DFT results

At the HSE06 level, a film, in (10-10) orientation, of AlF6K2 (~10 Å thick, indexed on the ordered crystal's axes) shows an electron work function of 8.6 eV. At the HISS level, the (110) surface of MgSc2Zn (P4/mmm) (4.7 Å film) shows an electron work function of 3.5 eV.